DFT results

| Formula | Symmetry | Case | Method | Remark | Result |
|---|---|---|---|---|---|
| bixbyite indium sesquioxide | - | gallium replacing indium, charge +1, spin 1/2, on the In site with 6 O at a mean 2.18 Å, about C1 symmetry, nucleus: In with 6 O at 2.11 to 2.34 Å, 2.34 Å from the atom with the most spin | HSE06 | the isotropic part lacks core polarization | Fermi contact hyperfine parameter a of ¹¹⁵In -38.1 MHz; ¹¹⁵In anisotropic HF coupling A_aniso (A∥ = A_iso + 2A_aniso) -2.03 MHz |
| amorphous In-Ga-Zn-O (In:Ga:Zn = 2:1:2) | - | O atom (bonded to 3 In and 1 Zn; 3.06 Å from the defect) at an O vacancy holding one H (charge -1; as H on metal; the missing O was bonded to 3 In; nearest metals In at 2.1 Å, In at 2.1 Å, In at 2.2 Å, Ga at 3.3 Å and In at 3.3 Å) | r2SCAN | such values missed their lab check; a learned potential made the glass; metals trap two of the electrons, and in HSE06 such forms are almost never as stable as charge +1 | C_Q(¹⁷O) 1.79 MHz; asymmetry parameter of the nuclear quadrupole interaction 0.36 |
| La3MgBi5 | P63/mcm | r2SCAN structure | HSE06 + Boltzmann transport with a constant mean free path | not checked against measurements; without dispersion, so weakly bound layers or chains may lie too far apart | Δρ_⊥/ρ_0 (orbital, averaged over three axes, Bλ = 100 T·nm) 6.3 %; Δρ_⊥/ρ_0 (orbital, averaged over three axes, Bλ = 1000 T·nm) 92 %; orbital contribution to the longitudinal magnetoresistance at Bλ = 100 T nm, averaged over x, y and z 2.6 %; orbital contribution to the longitudinal magnetoresistance at Bλ = 1000 T nm, averaged over x, y and z 27 % |
| hafnium monosilicide | Pnma | hafnium self-interstitial, with one silicon atom dislodged from its original site | PBEsol + dilute-defect thermodynamics | not checked against measurements | effective energy of formation of the defect at low temperature, stoichiometric crystal 7.86 eV |
| δ-Ni2Si(100) slab in which one Ni atom 4.4 Å below the Ni-terminated surface is replaced by C | - | lattice parameters b < a < c, C moves off the lattice site on relaxation | r²SCAN+rVV10 on rescaled rev-vdW-DF2 geometries | the same calculation in rev-vdW-DF2 missed its lab check on pure metals; the clean slab may be magnetic | substitution energy with C referenced to gas-phase CH4 minus 2 H2 and Ni to ferromagnetic bulk Ni 5.09 eV |
| dehydrogenation of N2H4* to NH2NH* by adsorbed N,N'-dimethylacetamidinate to form the adsorbed amidine on Rh(111) | - | HMe-amd: N,N'-dimethylacetamidine, Me-amd: N,N'-dimethylacetamidinate | r²SCAN+rVV10//rev-vdW-DF2 | the same calculation in rev-vdW-DF2 missed its lab check; the slab's lower magnetic state isn't used | transition-state energy relative to the separately adsorbed reactants 0.48 eV |
| homogeneous gas-phase protolytic reaction between SnCl2 and HCOOH producing Sn(HCOO)Cl and HCl | - | - | transition-state theory with Eckart tunneling on ωB97M-V//ωB97X-D3(BJ) | this method missed its lab check on rates | log10 P_rxn (per collision, T = 100 °C, high-pressure limit) -5.4; log10 P_rxn (per collision, T = 200 °C, high-pressure limit) -5.3; log10 P_rxn (per collision, T = 300 °C, high-pressure limit) -5.2; log10 P_rxn (per collision, T = 400 °C, high-pressure limit) -5.1 |
| clean W(110) | - | reaction C4H9* + H2 → C4H10 + H* at a full inhibitor layer of butanethiol (bound by BuSH → C4H9* + S* + ½ H2; 2.7 per nm²), 1.48 nm² slab cell, gas phase at 10 Pa | transition-state theory on optB88-vdW//r²SCAN+rVV10 | r2SCAN+rVV10 missed its lab check on layers' densities and losses; a higher saddle may lie on the way | Arrhenius activation energy for reaction from the adsorbed state (250 °C) 0.17 eV; log10(k/s⁻¹) from the adsorbed state at 250 °C 8.5; base-10 logarithm of the reverse rate coefficient in s⁻¹ at 250 °C 2.6; log10 of the reactive uptake coefficient at 250 °C -3.5 |
| a-InGaZnO4 (cooling rate 270 K/ps) | - | O atom (bonded to 1 In and 3 Zn; 2.69 Å from the defect) at an O vacancy holding two H (charge +2; as one H on metal and a hydroxyl; the missing O was bonded to 1 In, 1 Ga and 2 Zn; nearest metals Ga at 1.8 Å, In at 2.1 Å, Zn at 2.4 Å, Zn at 2.5 Å and In at 3.5 Å) | r2SCAN | such values missed their lab check; a learned potential made the glass | C_Q(¹⁷O) 1.52 MHz; asymmetry parameter of the nuclear quadrupole interaction 0.57 |
| rutile stannic oxide | - | calcium replacing tin, in the q = -2 charge state | r2SCAN | - | Ca-O bond length (2 nearest O atoms) 2.20 Å; force constant k of the Ca–O stretch (2 nearest O atoms) 6.0 eV/Å²; interatomic distance r(Ca–O) to the 3rd through 6th closest O atoms 2.25 Å; Ca–O stretching force constant for the 3rd to 6th nearest O atoms 4.6 eV/Å² |
| dissociative attachment of a free electron to ReO2H (gas phase, products Re(O)H⁻ and O) | - | - | ωB97M-V//ωB97X-D3(BJ) | not checked against measurements; a ground state's spin is unsure | 0 K thermochemical threshold energy 5.27 eV |
| molybdenum monophosphide | P-6m2 | copper diffusion via vacancies, at a Mo lattice site with a paired Mo vacancy, rich limits bounded by the pure elements or by spontaneously forming vacancies, no competing compounds included | RPBE on r²SCAN geometries | the same calculation in r2SCAN missed its lab check; a structure wasn't relaxed in its final electronic state; a saddle isn't fully relaxed; diffusion in real samples may be far faster | activation energy for diffusion including vacancy formation in the molybdenum-rich limit 5.63 eV; activation energy for diffusion including vacancy formation in the phosphorus-rich limit 4.38 eV |
| baddeleyite-type hafnium dioxide | - | oxygen self-interstitial, total spin moment of 0 μB in the 0 charge state and 1 μB in the -1 charge state | HISS | one charge is never the lowest (negative U); this method missed its lab check | trap level E_t − E_v (0/-) 3.50 eV; trap depth E_c − E_t (0/-) 3.07 eV |
| hydrogen-passivated (2×1) reconstruction of the germanium (001) surface, outside the reaction site | - | reaction PH3(g) → PH2* + H* (dissociative adsorption; PH2 goes to the Ge atom and H to the Sn atom) at the two atoms of one dimer (bare Ge and bare Sn), surface cell area 2.56 nm² | HSE06-D3(BJ)//r²SCAN+rVV10 | r2SCAN+rVV10 missed its lab check on barriers | ΔE‡ (from the adsorbed state) 1.11 eV; apparent activation energy (TS relative to the separated reactants) -0.01 eV; reverse reaction barrier 1.42 eV |
| one Re atom on free-standing monolayer 1H-WS2 with one S vacancy in the upper face | - | - | HSE06+rVV10 on r²SCAN+rVV10 geometries | the same calculation in r2SCAN+rVV10 missed its lab check; a second code binds it more weakly | −ΔE_ads at the most stable site, relative to the free atom 4.60 eV; penetration transition-state energy vs. free atom -0.14 eV |
| a-SiO2 (4.1 OH/nm²) | - | reaction O-H* + HfCp(NMe2)3 → O-Hf(C5H5)(NMe2)2* + HNMe2 (HfCp(NMe2)3 = (cyclopentadienyl)tris(dimethylamido)hafnium) at a full inhibitor layer of butyl(dimethylamino)dimethylsilane (bound by SiMe2(nBu)(NMe2) + H* → SiC6H15* + C2H7N; 2.1 per nm²), less one molecule per cell,, 1.45 nm² slab cell, gas phase at 10 Pa | transition-state theory on r²SCAN+rVV10 | not checked against measurements; an unconfirmed saddle; one patch of a glass that a learned potential made; the slab has a lower form; with estimated vibrations | Arrhenius activation energy for reaction from the adsorbed state (250 °C) 0.09 eV; log10 of the pre-exponential factor for the reaction from the adsorbed state in s⁻¹ at 250 °C 11.7; log10(k/s⁻¹) from the adsorbed state at 250 °C 10.9; base-10 logarithm of the reverse rate coefficient in s⁻¹ at 250 °C 4.7; log10 of the reactive uptake coefficient at 250 °C -0.1 |
| amorphous In-Ga-Zn-O (In:Ga:Zn = 10:1:1) | - | In atom (bonded to 5 O; 3.14 Å from the defect) at an O vacancy holding one H (charge +1; as H on metal; the missing O was bonded to 2 In and 1 Ga; nearest metals Ga at 2.0 Å, In at 2.4 Å, In at 2.7 Å, In at 3.1 Å and In at 3.3 Å) | HSE06 on r²SCAN geometries | such values missed their lab check, which had only other elements; a learned potential made the glass | ¹¹⁵In quadrupolar coupling constant C_Q -122 MHz |
| bare Mo(110) versus bare amorphous Al2O3 | - | initial uptake of MoO2Cl2 after the inhibitor (dimethylamino)trimethylsilane (100 Pa; a full layer wherever it stays), partial pressure of the precursor: 10 Pa | transition-state theory on rev-vdW-DF2//r²SCAN+rVV10 (no better than guessing on published processes) | this method missed its lab check on sticking probabilities; first steps on ideal surfaces, not a film's selectivity; one patch of a glass that a learned potential made; the limits are for a further step that takes 1 s or no time; this approach missed its lab check on selectivity; uptake on Mo(110) may be too high | lower limit of log10 of the uptake rate on Mo(110) over that on bare Al2O3 (250 °C) 4.1; lower limit of log10 of the uptake rate on Mo(110) over that on bare Al2O3 (400 °C) 4.5; upper limit of log10 of the uptake rate on Mo(110) over that on bare Al2O3 (250 °C) 10.1; upper limit of log10 of the uptake rate on Mo(110) over that on bare Al2O3 (400 °C) 12.1 |
| the reaction H2O* → OH* + H* on Si-terminated TaSi2(10-12) | - | - | harmonic transition-state theory on RPBE//rev-vdW-DF2 | the surface itself rearranges | log10 k_fwd (s⁻¹) at 200 °C 6.3; log10 k_fwd (s⁻¹) at 300 °C 7.2; log10 k_fwd (s⁻¹) at 400 °C 7.9; log10 k_b (s⁻¹ per site, unit coverages) at 300 °C 0.4; base-10 logarithm of the reactive sticking coefficient at 300 °C -7.9 |
| pseudomorphic Ru on Ni(110) | - | 3 monolayers | r²SCAN+rVV10 | - | surface work function 4.80 eV; nearest-neighbour distance between first-layer atoms and substrate Ni atoms 2.54 Å; average Bader charge of the first-layer atoms -0.01 e; magnitude of the Hirshfeld spin moment per top-layer atom 0.07 μ_B; d-band center of the topmost atomic layer (E_F = 0) -1.69 eV |
| carborundum | F-43m | substitutional Bi on the Si site at the (111) extrinsic stacking fault, in the q = +1 charge state | r2SCAN | not checked against measurements | dopant segregation energy at the site closest to the fault plane, taken from the side of the polar fault with the lower dopant energy, negative values meaning segregation is favored 0.205 eV; dopant segregation energy at the most favorable site near the fault, taken from the side of the polar fault with the lower dopant energy, negative values meaning segregation is favored 0.055 eV |
| gas-phase reaction Ir(thd)(chd) → Ir(chd) + thd | - | chd: 1,3-cyclohexadiene, thd: 2,2,6,6-tetramethyl-3,5-heptanedionato | ωB97M-V//PBE0-D3(BJ) | not checked against measurements | bond dissociation enthalpy at 298 K 513.0 kJ/mol; ΔG_rxn at 298 K and 1 bar 442 kJ/mol; ΔG_rxn at 500 K and 1 bar 391 kJ/mol; ΔG_rxn at 700 K and 1 bar 341 kJ/mol |
| amorphous In-Ga-Zn-O (In:Ga:Zn = 3:1:1) | - | In atom (neighbours O at 2.04, 2.22, 2.23, 2.32 and 2.43 Å; H at 1.80 Å; nearest metal Ga at 2.93 Å; 1.8 Å from the defect) at an O vacancy holding one H (charge +1; as H on metal; the missing O was bonded to 2 In and 1 Zn; nearest metals In at 1.8 Å, Zn at 1.9 Å, In at 2.1 Å, In at 3.3 Å and Zn at 3.4 Å) | r2SCAN | such values missed their lab check, which had only other elements; a learned potential made the glass; includes a lasting rearrangement of the glass | ¹¹⁵In quadrupolar coupling constant C_Q -360 MHz; asymmetry parameter of the nuclear quadrupole interaction 0.50 |
| clean (001)-oriented C54 TiSi2 surface | - | C atom (bonded to H and 2 C) of intact adsorbed pyrrole, 0.64 nm⁻² coverage | r²SCAN ΔSCF on r²SCAN+rVV10 geometries | its lab check passed, but had no case like this; the thin slab distorts; the surface is metastable, as it has a lower form | binding energy E_b of the carbon 1s level with respect to the Fermi energy after calibration to one experimental line 284.58 eV |
| a-Si3N4 surface bearing 4.3 NH2 groups and 4.3 NH groups per nm² | - | tetrakis(dimethylamido)hafnium adsorbed on a full inhibitor layer of butanoic acid (bound by nPrCOOH + NH2* → C4H7O2* + NH3; 4.3 per nm²), less one molecule per cell,, 1.16 nm² slab cell, gas phase at 10 Pa | transition-state theory on HSE06-D3(BJ)//r²SCAN+rVV10 | not checked against measurements; one patch of a glass that a learned potential made; the slab has a lower form; with estimated vibrations | common logarithm of the fraction of sites occupied by the intact molecule at equilibrium at 250 °C, disregarding reactions -9.0 |
| reaction AuF3(g) → AuF2(g) + F(g) | - | - | CCSD(T)//ωB97X-D3(BJ) | not checked against measurements | ΔE_diss(0 K) 1.90 eV |
| TiN(100) slab, initially bare, with F surface coverage of 1.4 atoms per square nanometre | - | reaction F(g) → F(surface), surface unit cell of 0.71 nm² | RPBE//r²SCAN+rVV10 | not checked against measurements | mean reaction energy between zero coverage and this coverage -5.11 eV |
| tantalum metal | Im-3m | diffusion of the Ru(Ta)-V(Ta) complex, path: the lowest for long-range travel | RPBE | - | migration energy barrier 1.76 eV |
| gas-phase reaction InMe2(OiPr) + HF → InMeF(OiPr) + CH4 | - | - | transition-state theory on r²SCAN-D4//PBE0-D3(BJ) | not checked against measurements; the barrier from the reactants' complex may be much higher | log10 of the effective first-order rate constant in s⁻¹ for 100 Pa of coreactant at 200 °C 2.0; log10 of the effective first-order rate constant in s⁻¹ for 100 Pa of coreactant at 300 °C 2.1; log10 of the effective first-order rate constant in s⁻¹ for 100 Pa of coreactant at 400 °C 2.1 |
| reactant complex of the gas-phase reaction MoH2Cp2 + Si(O)(OSiH3)2 → MoH(OSiH(OSiH3)2)Cp2 | - | singlet; second reactant: a molecular model of a silanone, which is an Si=O; surface modeled: silica | PBE0-D3(BJ)//ωB97X-D3(BJ) | not checked against measurements | H − H(separated reactants) at 298 K -115.6 kJ/mol |
| gas-phase dissociative ionization e⁻ + CoCp(CO)(N2) → CoCp(N2) + CO⁺ + 2 e⁻ | - | - | B2GP-PLYP-D3(BJ)//ωB97X-D3(BJ) | not checked against measurements; a ground state's spin is unsure | 0 K thermochemical threshold energy 16.01 eV |
| zirconium monosilicide | Cmcm | 0.2 at.% Zr-rich | PBEsol + transition-state theory with r²SCAN vibrations | the same calculation in r2SCAN missed its lab check on diffusion in compounds; a lower path may exist | Arrhenius activation energy of the b-axis net-transport diffusion coefficient (not the tracer one) of Zr at 300 °C 4.49 eV; log₁₀ of the b-axis Zr diffusivity for net mass transport (not the tracer diffusivity) in cm²/s at 100 °C -63.3; log₁₀ of the b-axis Zr diffusivity for net mass transport (not the tracer diffusivity) in cm²/s at 300 °C -42.1; log₁₀ of the b-axis Zr diffusivity for net mass transport (not the tracer diffusivity) in cm²/s at 400 °C -36.2 |